We ran PBEsol on the (1 0 0) Ti2Ni surface [I4/mcm, #140] (11.9 Å thick film) and found that its vacuum work function is 3.46 eV.

When the (100) surface of YFe4Si2 [P42/mnm] (3.5 Å film) is calculated with r²SCAN (remark: doubtful), the vacuum work function is 4.56 eV.